Relaxed structures from a DFT study of Te on P's site at the P core of the 30° Shockley partial in InP (F-43m)

They can include metastable forms and reference structures, such as a clean host or a free molecule. Learned potentials proposed many of the starting structures, and made any amorphous part.

The defect in the dipole's cell (In288P287Te, charge -1), relaxed in r2SCAN:
576
Lattice="22.3452 -20.4671 0.9988 21.172 20.4671 -0.9253 0 0 16.707" pbc="T T T"
P 13.011 9.794 -0.4
In 27.557 7.229 -0.256
P 27.524 9.784 -0.257
In 15.44 10.634 -0.27
In 29.918 10.67 -0.345
P 17.902 6.384 -0.225
P 25.151 6.377 -0.194
In 20.319 7.226 -0.19
P 20.291 9.782 -0.204
In 22.705 10.63 -0.201
P 15.466 13.195 -0.244
P 22.706 13.185 -0.161
In 17.892 14.042 -0.166
In 25.116 14.037 -0.201
In 25.223 3.822 -0.134
P 17.959 16.599 -0.07
P 25.142 16.589 -0.115
In 22.94 0.416 0.025
In 20.383 17.464 -0.046
P 13.342 -0.432 0.077
In 13.473 -2.983 0.245
In 27.995 -2.98 0.237
P 30.529 -7.23 0.396
In 11.151 -6.428 0.428
P 11.115 -3.9 0.394
P 32.972 -3.741 0.371
In 32.948 -6.32 0.486
P 8.742 -7.259 0.617
In 6.376 -3.023 0.72
In 35.413 -2.928 0.854
P 6.475 -0.468 0.877
In 4.127 0.418 0.962
P 42.935 -0.444 1.126
In 6.747 3.865 1.117
In 40.549 0.424 1.183
P 4.357 2.979 1.241
P 35.613 -0.397 1.286
P 6.921 6.396 1.427
In 35.923 3.886 1.521
P 35.971 6.436 1.557
In 9.375 7.199 1.609
P 9.82 -0.604 1.72
P 11.926 2.913 1.732
P 33.519 3.127 1.69
In 31.149 7.299 1.7
P 31.131 9.843 1.726
In 11.798 10.676 1.666
In 14.331 3.814 1.839
P 14.256 6.381 1.771
P 28.767 6.391 1.827
P 16.661 9.789 1.827
In 26.318 10.63 1.838
In 28.829 3.831 1.888
P 21.53 6.375 1.905
In 16.679 7.229 1.853
In 23.941 7.224 1.894
P 23.909 9.779 1.885
In 19.082 10.635 1.883
P 19.098 13.194 1.924
P 26.308 13.183 1.878
In 21.515 14.047 1.938
P 31.261 -0.455 1.978
P 19.187 2.974 1.954
P 26.431 2.97 1.958
In 21.599 3.819 1.969
P 21.573 16.606 2.035
In 23.991 17.468 1.999
P 16.899 -0.423 2.137
P 24.178 -0.443 2.107
In 19.307 0.42 2.111
In 26.576 0.417 2.071
In 12.071 0.357 2.172
P 19.521 -17.483 2.305
In 21.928 -16.619 2.264
P 22.003 -14.061 2.343
In 24.416 -13.207 2.348
P 19.583 -7.237 2.348
In 21.993 -6.392 2.337
P 21.928 -3.838 2.257
In 17.064 -2.975 2.274
In 24.34 -2.993 2.269
In 33.503 0.661 2.334
In 17.199 -13.19 2.398
P 17.202 -10.637 2.418
P 24.445 -10.65 2.377
In 19.609 -9.791 2.374
In 26.866 -9.808 2.427
P 26.857 -7.25 2.389
In 14.732 -6.376 2.421
P 14.665 -3.822 2.357
P 29.231 -3.841 2.358
In 31.65 -2.951 2.395
In 12.364 -9.773 2.539
P 12.328 -7.218 2.549
In 29.278 -6.397 2.464
In 9.938 -2.99 2.495
P 31.729 -10.689 2.571
P 34.162 -7.216 2.604
In 7.537 -6.421 2.72
In 36.598 -6.397 2.832
P 7.551 -3.881 2.798
P 36.654 -3.839 2.924
In 39.103 -3.01 3.025
In 7.826 0.095 3.003
P 3 -0.432 3.093
In 0.603 0.428 3.162
P 39.359 -0.462 3.252
In 36.971 0.371 3.358
Te 8.148 2.945 3.473
P 37.095 2.954 3.572
In 34.771 7.284 3.652
In 10.891 3.835 3.829
In 32.379 3.991 3.804
P 10.616 6.375 3.753
P 32.345 6.519 3.792
In 13.044 7.254 3.842
P 13.021 9.817 3.779
In 29.928 10.664 3.83
In 27.56 7.239 3.917
P 27.527 9.793 3.919
In 15.45 10.652 3.906
P 15.463 13.212 3.933
P 15.541 2.971 3.978
P 30.037 2.969 3.963
In 17.963 3.817 4.03
In 25.22 3.822 4.037
P 17.896 6.376 3.955
P 25.156 6.378 3.979
In 20.315 7.222 3.989
P 20.29 9.78 3.973
In 22.705 10.631 3.977
P 22.711 13.188 4.019
In 17.89 14.048 4.014
In 25.123 14.039 3.982
In 30.122 0.389 4.105
P 22.819 2.969 4.063
P 17.948 16.605 4.119
P 25.162 16.599 4.077
In 20.372 17.467 4.133
P 27.734 -0.453 4.194
P 20.568 -0.437 4.183
In 15.659 0.418 4.22
In 22.964 0.416 4.178
P 23.131 -17.477 4.348
P 18.305 -3.837 4.35
In 20.706 -2.988 4.332
P 13.235 -0.433 4.347
In 18.312 -16.629 4.401
In 25.548 -16.606 4.357
P 25.623 -14.053 4.446
In 20.796 -13.209 4.436
P 23.21 -7.245 4.433
In 18.368 -6.39 4.432
P 25.566 -3.849 4.375
In 27.983 -2.995 4.419
P 18.39 -14.067 4.472
In 28.044 -13.214 4.512
P 20.814 -10.65 4.46
P 28.093 -10.651 4.528
In 15.995 -9.789 4.511
In 23.227 -9.801 4.462
P 15.965 -7.239 4.487
In 25.628 -6.404 4.465
P 32.985 -3.73 4.545
In 13.458 -2.985 4.455
P 13.593 -10.638 4.592
In 30.521 -9.798 4.638
P 30.532 -7.225 4.573
In 11.117 -6.356 4.65
In 32.952 -6.312 4.663
P 11.05 -3.784 4.669
P 8.734 -7.257 4.798
In 6.409 -3.049 4.941
In 35.451 -2.971 5.024
In 33.585 0.655 5.131
P 6.633 -0.48 5.164
In 4.234 0.419 5.186
P 42.894 -0.439 5.299
In 40.499 0.426 5.376
P 35.827 -0.473 5.487
P 4.394 2.988 5.462
P 6.922 6.455 5.64
In 35.948 3.895 5.672
P 35.977 6.442 5.723
In 6.753 3.932 5.755
In 9.382 7.22 5.828
P 33.562 3.104 5.861
In 31.142 7.3 5.9
P 31.13 9.84 5.91
In 11.8 10.682 5.85
P 11.908 2.891 6.011
In 28.816 3.832 6.029
P 14.247 6.369 5.956
P 28.76 6.39 5.999
In 16.674 7.223 6.033
P 16.657 9.784 6.003
In 26.317 10.623 6.019
P 19.203 2.976 6.129
P 26.422 2.969 6.129
In 14.335 3.802 6.066
In 21.611 3.822 6.145
P 21.535 6.377 6.081
In 23.945 7.223 6.068
P 23.908 9.777 6.062
In 19.08 10.63 6.06
P 19.097 13.187 6.097
P 26.303 13.175 6.064
In 21.513 14.045 6.115
P 31.465 -0.383 6.182
P 21.566 16.603 6.207
In 23.979 17.472 6.182
P 16.983 -0.439 6.259
P 24.151 -0.448 6.287
In 19.372 0.423 6.258
In 26.539 0.415 6.266
In 21.919 -16.618 6.441
P 21.925 -3.84 6.432
In 17.101 -2.992 6.435
In 24.336 -2.997 6.446
P 19.509 -17.481 6.48
P 22 -14.059 6.521
In 24.413 -13.201 6.54
In 19.609 -9.791 6.55
P 19.582 -7.237 6.523
In 21.991 -6.393 6.513
P 14.714 -3.863 6.504
P 29.257 -3.817 6.531
In 12.117 0.36 6.541
In 17.205 -13.188 6.568
P 17.203 -10.636 6.593
P 24.446 -10.643 6.556
In 26.868 -9.8 6.609
P 26.866 -7.239 6.566
In 14.759 -6.414 6.584
In 29.289 -6.379 6.641
In 31.678 -2.906 6.571
In 12.379 -9.83 6.688
P 12.365 -7.288 6.671
P 31.731 -10.675 6.751
P 34.161 -7.212 6.782
In 7.537 -6.455 6.916
In 9.935 -3.109 6.897
In 36.596 -6.399 7.022
P 7.533 -3.913 7.027
P 36.641 -3.843 7.13
In 39.08 -2.993 7.21
P 2.984 -0.43 7.247
In 0.593 0.431 7.31
In 7.672 0.416 7.352
P 39.297 -0.44 7.458
In 36.908 0.456 7.604
P 8.1 2.947 7.681
P 9.948 -0.639 7.761
P 37.092 3.011 7.76
In 34.766 7.262 7.829
P 10.585 6.327 7.936
In 10.58 3.749 8.001
In 32.361 3.9 7.952
P 32.354 6.451 7.958
In 13.011 7.219 8.024
P 13.008 9.792 7.956
In 29.917 10.643 8.015
P 29.996 2.998 8.128
P 17.907 6.39 8.132
In 27.556 7.221 8.098
P 27.52 9.775 8.098
In 15.438 10.632 8.084
P 15.463 13.193 8.11
In 30.172 0.451 8.211
P 15.589 2.972 8.168
P 22.824 2.969 8.243
In 17.995 3.836 8.208
In 25.227 3.821 8.218
P 25.151 6.375 8.158
In 20.325 7.23 8.165
P 20.292 9.785 8.151
In 22.706 10.632 8.155
P 22.705 13.187 8.198
In 17.888 14.041 8.187
In 25.115 14.039 8.165
P 27.779 -0.437 8.342
P 17.949 16.597 8.282
P 25.137 16.593 8.258
In 20.371 17.465 8.307
P 20.564 -0.435 8.371
In 15.873 0.429 8.366
In 22.959 0.415 8.367
P 23.11 -17.476 8.528
P 18.311 -3.84 8.532
In 20.711 -2.987 8.51
P 13.54 -0.495 8.467
In 18.322 -16.616 8.584
In 25.524 -16.614 8.558
P 25.628 -14.054 8.626
In 20.795 -13.203 8.615
P 20.815 -10.644 8.637
In 23.228 -9.795 8.641
P 23.212 -7.238 8.609
In 18.369 -6.394 8.611
In 25.63 -6.396 8.641
P 25.573 -3.84 8.55
In 13.555 -3.052 8.621
In 27.992 -2.98 8.589
P 18.388 -14.056 8.651
In 28.047 -13.19 8.739
P 28.087 -10.633 8.72
In 15.99 -9.803 8.689
P 15.968 -7.252 8.67
P 32.972 -3.738 8.725
P 13.587 -10.657 8.772
In 30.519 -9.793 8.822
P 30.528 -7.222 8.752
In 11.186 -6.573 8.811
In 32.948 -6.316 8.843
P 11.232 -4.062 8.822
P 8.745 -7.286 8.983
In 6.362 -3 9.13
In 35.412 -2.925 9.206
P 6.434 -0.448 9.374
In 4.092 0.447 9.397
P 42.914 -0.443 9.461
In 40.533 0.428 9.525
P 35.612 -0.393 9.635
P 4.408 2.995 9.633
In 6.872 3.794 9.769
P 6.926 6.367 9.815
In 35.92 3.885 9.873
P 35.967 6.435 9.911
P 10 -0.66 10.016
P 33.516 3.126 10.043
In 9.359 7.206 9.999
In 11.795 10.674 10.026
P 11.906 2.906 10.107
P 14.253 6.379 10.127
In 31.148 7.28 10.055
P 31.137 9.821 10.082
In 14.314 3.817 10.215
In 28.828 3.824 10.242
P 28.764 6.382 10.181
In 16.677 7.227 10.21
In 23.948 7.228 10.248
P 16.657 9.786 10.182
P 23.913 9.783 10.239
In 19.078 10.632 10.238
In 26.323 10.632 10.194
P 26.318 13.185 10.235
P 31.258 -0.454 10.333
P 19.21 2.979 10.312
P 26.43 2.968 10.311
In 21.616 3.827 10.323
P 21.538 6.382 10.259
P 19.089 13.189 10.278
In 21.505 14.042 10.294
In 26.575 0.414 10.426
P 21.549 16.598 10.388
In 23.96 17.467 10.363
P 17.013 -0.436 10.488
P 24.176 -0.441 10.464
In 12.275 0.376 10.486
In 19.392 0.427 10.465
In 21.914 -16.613 10.626
P 21.929 -3.835 10.612
In 17.123 -2.99 10.625
In 24.34 -2.992 10.622
P 19.509 -17.48 10.66
P 21.997 -14.055 10.698
In 24.412 -13.204 10.716
P 24.44 -10.645 10.735
In 19.606 -9.791 10.727
P 19.582 -7.236 10.704
P 26.852 -7.242 10.749
In 21.992 -6.39 10.691
P 14.745 -3.873 10.715
P 29.228 -3.837 10.712
In 31.648 -2.95 10.75
In 33.502 0.661 10.687
In 17.196 -13.191 10.751
P 17.199 -10.638 10.775
In 26.859 -9.799 10.799
In 14.769 -6.423 10.772
In 29.275 -6.393 10.821
In 10 -3.126 10.842
P 31.727 -10.684 10.927
In 12.391 -9.861 10.891
P 12.391 -7.328 10.901
P 34.16 -7.218 10.958
In 7.55 -6.42 11.085
In 36.595 -6.399 11.186
P 7.575 -3.876 11.165
P 36.649 -3.84 11.277
In 39.095 -3.01 11.378
In 7.898 0.317 11.412
P 2.902 -0.441 11.451
In 0.536 0.438 11.513
P 39.352 -0.461 11.599
In 36.965 0.373 11.71
P 8.171 2.878 11.8
P 37.085 2.956 11.928
In 34.775 7.27 12.019
P 10.592 6.306 12.093
P 32.346 6.514 12.15
P 13.009 9.789 12.131
In 10.619 3.714 12.151
In 32.379 3.987 12.161
In 13.006 7.215 12.196
In 29.929 10.653 12.182
P 15.559 2.975 12.327
P 30.036 2.967 12.319
P 17.904 6.383 12.308
P 25.157 6.378 12.334
In 20.321 7.227 12.342
In 27.561 7.236 12.271
P 20.293 9.783 12.326
P 27.528 9.788 12.273
In 15.434 10.638 12.26
In 22.707 10.633 12.331
P 15.453 13.201 12.286
In 25.124 14.046 12.335
P 22.825 2.97 12.42
In 17.972 3.827 12.38
In 25.224 3.823 12.393
P 22.713 13.188 12.37
In 17.88 14.041 12.369
P 25.166 16.598 12.416
In 15.763 0.423 12.537
In 22.975 0.418 12.545
In 30.12 0.389 12.461
P 17.934 16.598 12.472
In 20.356 17.463 12.487
P 13.393 -0.454 12.617
P 27.731 -0.451 12.553
P 20.582 -0.434 12.566
P 23.116 -17.472 12.703
In 25.544 -16.615 12.721
P 18.32 -3.837 12.725
P 25.561 -3.842 12.734
In 20.718 -2.986 12.696
In 18.3 -16.625 12.756
P 18.382 -14.063 12.829
P 25.626 -14.055 12.802
In 20.788 -13.204 12.791
P 20.807 -10.645 12.817
In 23.22 -9.796 12.818
P 23.204 -7.239 12.79
In 18.374 -6.39 12.795
In 25.622 -6.395 12.823
In 13.506 -3.01 12.774
In 27.981 -2.993 12.776
In 28.06 -13.231 12.894
P 28.092 -10.661 12.889
In 15.998 -9.795 12.876
P 15.975 -7.245 12.864
P 30.53 -7.225 12.927
P 32.984 -3.731 12.899
P 13.601 -10.657 12.974
In 30.516 -9.798 12.996
In 11.165 -6.45 12.967
In 32.95 -6.314 13.017
P 11.146 -3.917 12.954
P 8.753 -7.272 13.147
In 6.397 -2.969 13.278
In 35.45 -2.971 13.379
P 6.541 -0.429 13.468
In 4.177 0.421 13.505
In 33.588 0.653 13.486
P 42.858 -0.443 13.658
In 40.474 0.426 13.734
P 35.83 -0.474 13.844
P 4.427 2.978 13.789
In 6.904 3.741 13.861
In 35.946 3.896 14.035
P 6.938 6.33 13.972
P 35.976 6.442 14.096
In 9.363 7.192 14.149
P 9.807 -0.589 14.164
P 33.561 3.103 14.218
In 11.794 10.67 14.198
P 11.893 2.906 14.291
P 14.251 6.376 14.3
In 31.143 7.303 14.256
P 31.132 9.843 14.267
In 14.296 3.809 14.387
In 28.817 3.834 14.385
P 21.536 6.378 14.435
P 28.761 6.392 14.355
In 16.672 7.226 14.382
In 23.947 7.225 14.422
P 16.657 9.786 14.355
P 23.912 9.78 14.415
In 19.078 10.63 14.412
In 26.321 10.631 14.37
P 19.094 13.187 14.449
P 26.316 13.182 14.408
P 31.465 -0.383 14.536
P 19.203 2.977 14.481
P 26.422 2.971 14.487
In 21.611 3.822 14.499
In 21.51 14.042 14.464
In 23.976 17.466 14.516
P 16.963 -0.43 14.646
In 19.355 0.424 14.633
In 26.538 0.417 14.627
P 21.562 16.599 14.554
P 24.15 -0.444 14.658
In 12.067 0.344 14.673
P 19.494 -17.481 14.832
In 21.901 -16.614 14.788
P 21.923 -3.837 14.801
In 17.091 -2.982 14.798
In 24.334 -2.993 14.808
P 21.994 -14.055 14.872
In 17.203 -13.185 14.931
In 24.41 -13.199 14.884
P 24.443 -10.641 14.907
In 19.607 -9.788 14.911
P 19.579 -7.234 14.891
P 26.864 -7.235 14.918
In 14.752 -6.391 14.946
In 21.988 -6.391 14.874
P 14.703 -3.84 14.877
P 29.257 -3.817 14.886
In 31.678 -2.907 14.926
P 17.201 -10.633 14.962
In 26.865 -9.795 14.957
In 29.288 -6.379 14.995
In 9.937 -2.955 15.034
P 31.728 -10.695 15.098
In 12.379 -9.818 15.062
P 12.365 -7.278 15.052
P 34.158 -7.221 15.134
In 7.548 -6.421 15.247
P 7.563 -3.888 15.326
In 36.593 -6.404 15.375
P 36.64 -3.847 15.485
In 39.079 -2.996 15.568
P 2.941 -0.439 15.573
In 7.97 0.298 15.638
In 0.568 0.432 15.659
P 39.298 -0.444 15.826
In 36.909 0.452 15.964
P 8.155 2.89 15.961
P 37.093 3.007 16.118
In 34.762 7.284 16.196
In 10.597 3.742 16.311
In 32.364 3.907 16.309
P 10.596 6.324 16.264
P 32.354 6.458 16.316
In 13.016 7.221 16.368
P 15.567 2.973 16.488
P 29.999 3.001 16.484
In 30.175 0.454 16.565
P 22.819 2.969 16.6
In 17.974 3.827 16.551
P 20.539 -0.433 16.747
P 27.784 -0.436 16.698
In 15.721 0.417 16.708
In 25.522 -16.615 16.846
P 23.106 -17.476 16.862
In 18.322 -16.618 16.942
P 18.289 -3.828 16.903
P 25.576 -3.839 16.907
In 20.694 -2.985 16.874
P 18.391 -14.058 17.008
P 25.627 -14.056 16.966
In 20.796 -13.204 16.969
In 28.057 -13.211 17.023
P 20.818 -10.646 16.993
In 23.229 -9.796 16.994
P 15.952 -7.23 17.04
P 23.215 -7.24 16.965
In 18.357 -6.383 16.975
In 25.632 -6.395 16.995
P 28.091 -10.65 17.051
In 15.983 -9.784 17.052
P 13.579 -10.63 17.152
In 30.521 -9.804 17.164
